## CoSi$_{2}$ (space group Fm$\bar{3}$m), P bound to the Si vacancy, P adjacent to 4 Co and 6 Si
DFT-r2SCAN results
remark: not checked against measurements
binding energy of interstitial phosphorus to the vacancy excluding ZPE (positive for attraction): 3.51 eV
interstitial P–vacancy binding energy including zero-point energy (positive = attractive): 3.51 eV

## aqueous-phase rupture of the Zr–N linkage in ZrF$_{3}$-NHZr(OH)$_{3}$, a molecular model of surface-oxidised zirconium nitride, by H$_{2}$O$_{2}$ whose O–O bond stays unbroken, explicit solvation by 3 further H2O, 1 mol dm⁻³ etchant, mechanism in which the metal first coordinates the new ligand
ωB97M-V/SMD//B3LYP-D4 results
remark: this method missed its lab check; the change with temperature is unreliable; the metal has fewer neighbors than in many solids, so may react far more easily than its film; the metal may hold too few waters; ωB97M-V's barriers on metals are below measured ones; forms with a further bridge, which can be much lower, were left out
overall free-energy barrier ΔG‡ (80 °C, largest climb from the reactants or any earlier minimum): 69.2 kJ/mol
log10 of the pseudo-first-order Eyring rate constant per bond in s⁻¹ at 80 °C and 1 mol/L etchant: 2.6

## protonolysis reaction MoOCl$_{4}$(g) + HBr(g) → MoOBrCl$_{3}$(g) + HCl(g)
PBE0-D3(BJ)//ωB97X-D3(BJ) results
remark: the same calculation in ωB97M-V missed its lab check on transition metals' reaction enthalpies
ΔH$_{r}$(T = 298 K): -5.4 kJ/mol

## bare Ru(0001), F atom (bonded to S; one of 2 alike) of intact adsorbed SF4, coverage 0.99 per nm²
PBEsol ΔSCF on r2SCAN+rVV10 geometries results
remark: not checked against measurements; at best metastable, as a reacted form is lower
ΔE$_{B}$(F 1s) + Φ(adsorbate-free surface), relative to gaseous SF$_{4}$ F bonded to S at 1.56 Å: -5.33 eV

## AlP (space group F-43m), cleavage on the (100) plane, cut between atomic planes 1.37 Å apart, with Al outermost on one side and P on the other
DFT-r2SCAN results
remark: not checked against measurements; may depend on the slab's thickness
work of cleavage into two relaxed (1×1) surfaces: 5.26 J m⁻²
unrelaxed work of separation (both surfaces combined): 5.38 J m⁻²
rigid W$_{sep}$ per broken bond: 2.51 eV

## hydroxylated wurtzite ZnO(0001) (5.6 bridging OH/nm²), C atom (in CH3O; bonded to 3 H and O) of the adsorbed product of the step OH* + MeOH → OMe* + H2O, coverage 0.92 × 10¹⁴ cm⁻²
r2SCAN on r2SCAN+rVV10 geometries results
remark: the slab has an unscreened polarization field; the product may have lower forms
Bader atomic charge q(C) in the electronic ground state: 0.60 e
final-state Bader charge of C, including the core-hole charge: -0.54 e
Bader electrons gained by the adsorbate upon core-hole creation (overestimates the charge transfer): 0.19

## NiCl$_{2}$ (10$\bar{1}$4) with one NiCl$_{2}$ unit added, reaction Ni(OCH3)* + Cl* + CH3OH(g) → Ni(OCH3)2* + HCl(g) at the added Ni atom (originally bonded to 4 Cl), 1.44 nm² supercell
HSE06-D3(BJ)//r2SCAN+rVV10 results
remark: not checked against measurements
ΔE of ligand uptake: 0.44 eV

## Pt_5 on clean RuO$_{2}$(110), without surface reaction
DFT-PBEsol results
remark: the same calculation in r2SCAN+rVV10 missed its lab check; the slab's magnetism may be an artefact
E$_{upright}$/heaped − E$_{flat}$: -0.81 eV

## O vacancy with extra F near the Si(001)/SiO$_{2}$ interface, model 3, 0.4 angstroms inside the SiO$_{2}$ (amorphous) from interface 1
HISS results
remark: one site in one model; shallow levels aren't counted; the passivant doesn't stay bonded at the defect; its rebonding leaves an atom further out short of a bond; its depth differs with its charge
q(E$_{F}$ = E$_{VBM}$), Si: 1 e
stable charge state with the Fermi level at the conduction band minimum of Si: 0.00 e

## beta-Ga$_{2}$O$_{3}$ (space group C2/m), vacancy on the O sublattice complexed with a Ca substitutional on Ga, charge +3, spin 1, on the Ga site with 4 O at a mean 1.84 Å and the O site with 3 Ga at a mean 1.91 Å, about C1 symmetry, nucleus: O with 2 Ga at 1.91 to 2.07 Å and 1 Ca at 2.37 Å, with the most spin, mean of 2 alike
PBEsol on HSE06 geometries results
¹⁷O isotropic hyperfine coupling constant: -14.6 MHz
axial component of the ¹⁷O hyperfine tensor, (A∥ − A$_{iso}$)/2: -46.4 MHz
¹⁷O nuclear quadrupole coupling e²Qq/h: -7.55 MHz
integrated spin magnetization in the atom's Voronoi volume: 0.619 electrons

## a single Mg adatom on Si(100)-(2×1), with one H on each dimer atom, unreacted with the surface
DFT-PBEsol results
remark: the same calculation in r2SCAN+rVV10 missed its lab check; the intact adatom is only metastable
E$_{bind}$ vs. free atom (> 0 if bound): 0.49 eV

## free-standing (101)-oriented anatase TiO$_{2}$ film (I41/amd, 6 cation layers thick), 2×1 cell, bare, doped with 1 N for O and 1 F for O per 39 Å² cell, dopants in the outermost cation layer
r2SCAN+rVV10 results
remark: this method missed its lab check
segregation energy (mid-slab reference, negative values favourable): -0.404 eV per N

## gaseous In(OH)(Me-amd)2, name: bis(N,N'-dimethylacetamidinato)(hydroxo)indium
r2SCAN-D4//ωB97X-D3(BJ) results
remark: not checked against measurements
vertical IP: 6.85 eV
adiabatic ionization energy (AIE): 6.79 eV
adiabatic electron affinity including structural rearrangement of the anion: 0.20 eV
E(neutral) − E(anion) at the rearranged anion geometry: 2.37 eV

## hydrogen transfer from cyclo[CH$_{2}$CH$_{2}$CH$_{2}$CHCH]* to the Si-terminated ZrSi$_{2}$(021) surface (axes c < a < b), giving cyclo[CH$_{2}$CH$_{2}$CHCHCH]* + H*
optB88-vdW//rev-vdW-DF2 results
remark: not checked against measurements
reaction energy relative to isolated adsorbed species, without coadsorbate interactions: 0.02 eV

## Al-terminated NiAl(100) with an adlayer of F atoms, supercell area of 1.0 nm²
RPBE//rev-vdW-DF2 results
remark: not checked against measurements
adsorbate formation energy averaged over the layer, 16.1 nm⁻², with the chemical potential set by F$_{2}$(g): -4.13 eV

## CuZn (space group Pm$\bar{3}$m), cleavage along the (111) plane, cleaved between atomic layers 0.84 Å apart, one surface Zn-terminated and the other Cu-terminated
PBEsol on rescaled r2SCAN geometries results
remark: not checked against measurements; may depend on the slab's thickness
work of cleavage into two relaxed (1×1) surfaces: 3.39 J m⁻²

## Hhfac adsorbed on Al/Cu-terminated η2-CuAl(001) (axes b < c < a), Hhfac: hexafluoroacetylacetone (enol)
detailed balance with unit sticking on rev-vdW-DF2 results
remark: this method missed its lab check on binding energies
base-10 logarithm of the desorption rate constant in s⁻¹ at 200 °C: -11.9
base-10 logarithm of the desorption rate constant in s⁻¹ at 300 °C: -6.5
base-10 logarithm of the desorption rate constant in s⁻¹ at 400 °C: -2.8

## 4H-SiC (0001) bearing a single OH on each uppermost Si atom, ordered monolayer of the silanetriol C6H3F5O3Si (O-H* + R-Si(OH)3 → O-Si(OH)2R* + H2O, R = pentafluorophenyl), packing density 3.49 molecules/nm², 2 per supercell
BEEF-vdW on rev-vdW-DF2 geometries results
remark: not checked against measurements; on the hexagonally stacked one of this polytype's two terraces; the silanes aren't cross-linked
energy of reaction per attached molecule starting from the unfunctionalised substrate and the gas (negative if downhill): 0.26 eV

## β-ZrF4(100), reaction Zr(DME)* + 4 F* → Zr vacancy + ZrF4(DME)(g) (DME = 1,2-dimethoxyethane) at a top Zr atom (originally bonded to 6 F), 1.54 nm² cell
ωB97M-V//r2SCAN+rVV10 results
remark: not checked against measurements
ΔE$_{des}$ of the etch product: 3.95 eV

## sliding vdW homobilayer of GaSe (0° twist, initial stacking AbbA BccB, final stacking AbbA CaaC), compressive normal stress of 8 GPa across the layers, letters run bottom to top, capital letters denote anions
rev-vdW-DF2 results
remark: not checked against measurements; sensitive to the choice of valence shells
barrier to relative in-plane translation of the layers: 85.06 meV per unit cell
energy barrier per unit area for interlayer sliding: 6.864 meV/Å²
theoretical shear strength for interlayer slip: 1571 MPa

## HF$_{2}$⁻ attack on a Si(OH)$_{2}$F-OSiH$_{3}$ cluster representing SiO$_{2}$ with Si–O bond rupture in aqueous medium, microsolvated by 2 extra waters, 1 mol/L etchant, associative route
LC-ωPBE-D3(BJ)/SMD//B3LYP-D4 results
remark: this method missed its lab check; no saddle was found, so a constrained structure stands in for it
relative Gibbs energy of TS3 (Si-O scission, 25 °C, separated reactants = 0): 37.4 kJ/mol

## monoclinic (P21/c) HfO2 with Ca on 3.12% of the cation sites, compensating vacancies on 1.56% of the O sites and uncompensated vacancies on 1.56% of the O sites, stress-free, one quasi-random Hf31CaO62 cell
r2SCAN+rVV10 results
⟨Z*⟩ of Ca: 2.64 e
⟨Z*⟩ of Hf: 5.05 e
⟨Z*⟩ of O: -2.57 e

## outward diffusion of N at the Al-terminated Al3Ti(110) surface, 1.4 N atoms/nm², from its most stable site 2.15 to 5 Å deep to that up to 2.15 Å deep
BEEF-vdW on rescaled rev-vdW-DF2 geometries results
remark: not checked against measurements
effective barrier for the overall process, ZPE not included: 1.16 eV

## ferroelectric LiNbO3 (space group R3c), Fe on Li's site
DFT-r2SCAN results
Fe–O nearest-neighbour bond length for charge +7: 1.79 angstrom
Δr(Fe) from the lattice site, q = +7: 0.27 angstrom
Fe–O nearest-neighbour bond length for charge +4: 1.82 angstrom
Δr(Fe) from the lattice site, q = +4: 0.18 angstrom
Fe–O nearest-neighbour bond length for charge +2: 1.95 angstrom
Δr(Fe) from the lattice site, q = +2: 0.04 angstrom

## reaction Mo(CH2CHCH2)Cp(CO)2* + O* → Mo(CH2CHCH2)(CO)2* + cyclo[CH(O)CHCHCHCH]* on Mo(321) precovered with 10.8 O per nm², supercell area of 1.67 nm²
harmonic transition-state theory on RPBE//rev-vdW-DF2 results
remark: an adsorbed state may be short-lived; it may split as it lands; the barrier may be far too high, as the path may not begin at the reactant's lowest pose; only an estimate, as no saddle converged; may be too fast, as any rise to the separated fragments isn't counted
log10 of the forward rate constant in site⁻¹ s⁻¹ at 200 °C and unit coverages: -36.3
log10 of the forward rate constant in site⁻¹ s⁻¹ at 300 °C and unit coverages: -28.2
log10 of the forward rate constant in site⁻¹ s⁻¹ at 400 °C and unit coverages: -22.4

## zinc-blende ZnS (space group F-43m), Ag on Zn's site, in its lowest form at each charge
DFT-HSE06 results
remark: not checked against measurements
triply degenerate eigenvalue of the elastic dipole tensor (q = -1, E$_{F}$ = E$_{v}$, > 0 for dilatation of the crystal): 3.3 eV

## fluorine-doped c-SrTiO$_{3}$ (Pm-3m) (F on 4.17% of O sites, 2.1×10²¹ F atoms per cm³), periodic neutral impurities, r2SCAN lattice of the undoped host, spin-orbit coupling neglected
LAK on r2SCAN geometries results
remark: not checked against measurements; forms that distort the whole host were lower
valence-band shift ΔE$_{v}$ relative to the undoped crystal, aligned at the host cores: -0.090 eV
retained spectral weight at the valence band maximum (VBM): 88 %
fraction of the valence band edge state on fluorine: 0.1 %
shift of the conduction band minimum on doping, referenced to the host atomic cores: 0.126 eV
spectral weight retained by the conduction band edge: 97 %
proportion of the CBM wavefunction residing on F: 0.0 %

## fluorinated MgO(111), with 13.1 bridging F per nm², recoil ejection of MgF3 from the surface, Mg at z$_{top}$ − 0.96 Å (z$_{top}$ = highest atom), MgF$_{3}$ kicked as one unit along the outward normal with its shared ligands, bonded to the surface via 3 Mg-O and 6 F-Mg, A = 0.91 nm², T = 0 K, 19.11 eV recoil, single trajectory
r2SCAN molecular dynamics results
MgF$_{3}$ kinetic energy perpendicular to the surface at 8.02 fs: 16.73 eV
MgF$_{3}$ kinetic energy perpendicular to the surface at 16.02 fs: 13.25 eV
MgF$_{3}$ kinetic energy perpendicular to the surface at 25.92 fs: 10.31 eV
MgF$_{3}$ kinetic energy perpendicular to the surface at 36.05 fs: 8.60 eV
MgF$_{3}$ kinetic energy perpendicular to the surface at 47.77 fs: 7.25 eV
MgF$_{3}$ kinetic energy perpendicular to the surface at 61.13 fs: 6.02 eV

## AlN(0001) terminated by NH$_{2}$ on 75 % and NH$_{3}$ on 25 % of the top-layer Al atoms, one impact of a neutral 25 eV Ar atom, incident along the normal, on a line that passes 0.88 Å from H 0.5 Å above the top and 0.77 Å from H 0.3 Å above the top, slab at 0 K
r2SCAN molecular dynamics results
remark: the total energy wasn't well conserved; one trajectory, not a mean
total kinetic energy of the atoms remaining at the end of the 298 fs trajectory: 6.51 eV
ΔE$_{pot}$(t$_{end}$ = 298 fs): 7.56 eV
heat carried away to the surrounding material via damping during the entire 298 fs simulation: 8.83 eV

## a single V adatom on Al(100)
transition-state theory on PBEsol with r2SCAN+rVV10's prefactor results
remark: the same calculation in r2SCAN+rVV10 missed its lab check on barriers; the prefactor is assumed, and may be tenfold off
rate constant k$_{ex}$(25 °C) per path for exchange with a surface atom: 1.1e+10 s⁻¹
rate constant k$_{ex}$(100 °C) per path for exchange with a surface atom: 3.6e+10 s⁻¹
rate constant k$_{ex}$(250 °C) per path for exchange with a surface atom: 1.4e+11 s⁻¹

## Bi atom dissolved interstitially in amorphous Ru$_{50}$Zr$_{50}$, seeded in the largest open-volume sites and relaxed, site-averaged
DFT-r2SCAN results
remark: this method missed its lab check; a learned potential made the glass; single hops understate the barrier to diffusion
lowest barrier for a single hop: 1.24 eV

## the gas-phase ligand exchange Co(Me-amd)2 + SiH2Cl2 → Co(Me-amd)Cl + SiH2ClN(C(CH3)(NCH3))(CH3), Me-amd: N,N'-dimethylacetamidinate
r2SCAN-D4 on a saddle from the learned potential OrbMol-v2 results
remark: not checked against measurements; DFT didn't confirm this saddle
transition-state electronic energy relative to the separated reactants (quartet path, step 1 of 2): -22.5 kJ/mol